Computed values

harmonic transition-state theory on RPBE//rev-vdW-DF2 predicts that the reaction (CH3)2NNH2* → CH3N(CH2)NH2* + H* on Ru(0001) precovered with 1.9 chd per nm² (1.59 nm² cell, chd: 1,3-cyclohexadiene) (remark: may be too fast, as any rise to the separated fragments isn't counted; the reactant is unbound in this method, so this means little) has a log₁₀ of the forward rate constant k_f (s⁻¹) at 200 °C of 5.7, a log₁₀ of the forward rate constant k_f (s⁻¹) at 300 °C of 6.9 and a log₁₀ of the forward rate constant k_f (s⁻¹) at 400 °C of 7.7.
harmonic transition-state theory on r2SCAN+rVV10//rev-vdW-DF2 gives the reaction Ir(cod)(Cp)* → Ir(cyclo[CCH2CH2CHCHCH2CH2CH])(Cp)* + H* on Ir(111) precovered with 1.2 (Cp) per nm² (1.61 nm² cell, cod: 1,5-cyclooctadiene) (remark: the same calculation in rev-vdW-DF2 missed its lab check on clean surfaces' barriers; may be too fast, as any rise to the separated fragments isn't counted) a log₁₀ of the forward rate constant k_f (s⁻¹) at 200 °C of 7.7, a log₁₀ of the forward rate constant k_f (s⁻¹) at 300 °C of 8.7 and a log₁₀ of the forward rate constant k_f (s⁻¹) at 400 °C of 9.3.
harmonic transition-state theory on RPBE//rev-vdW-DF2 predicts that the reaction HI* → H* + I* on Mo(110) precovered with 4.5 N(CH3)2 per nm² (1.12 nm² cell) (remark: the layer rearranges into a higher form than its reference, and a lower one may exist; the saddle is mainly another motion than the bond's breaking; the reactant is unbound in this method, so this means little) has a log₁₀ of the forward rate constant k_f (s⁻¹) at 200 °C of 9.7, a log₁₀ of the forward rate constant k_f (s⁻¹) at 300 °C of 10.3 and a log₁₀ of the forward rate constant k_f (s⁻¹) at 400 °C of 10.7.
harmonic transition-state theory on RPBE//rev-vdW-DF2 predicts that the elementary step Rh(hfac)(CO)2* → Rh(hfac)(CO)* + CO* on Si-precovered Rh(111) (10.2 Si/nm²) (1.57 nm² cell, hfac: hexafluoroacetylacetonate) (remark: the surface itself rearranges; the barrier may be too high, as the path starts above the reactants' lowest state; may be too fast, as any rise to the separated fragments isn't counted) has a log₁₀ of the forward rate constant k_f (s⁻¹) at 200 °C of 6.6, a log₁₀ of the forward rate constant k_f (s⁻¹) at 300 °C of 8.0 and a log₁₀ of the forward rate constant k_f (s⁻¹) at 400 °C of 9.0.